Calculations on an isolated sheet of YSbI$_{6}$ (R3) (1 layer) with r²SCAN+D3(BJ) yield an electron affinity of 3.49 eV.
Calculations on the (001) surface of baddeleyite-type TiO2 (P21/c) (5.0 Å film) with LDA yield an electron affinity of 5.08 eV. Experimentally, TiO2 (phase not stated) has an electron affinity of 3.9 eV.
With HSE06, we obtain for a (010)-oriented PdSeS surface (P2$_{1}$/c) (8.5 Å film) an electron affinity of 4.69 eV.
With PBEsol, we obtain for a (11-20)-oriented wurtzite AlP surface (P6$_{3}$mc) (9.6 Å film) an electron affinity of 4.01 eV.